DFT results

PET-OMAD-S (machine-learned potential) run on In5Al2As3Sb4 (space group R3m) (remark: without LO-TO splitting) finished: highest optical phonon frequency at Γ = 343 cm^-1
PET-OMAD-S (machine-learned potential) run on SrLaRu2Si2 (space group P4mm) (remark: without LO-TO splitting) finished: highest optical phonon frequency at Γ = 353 cm^-1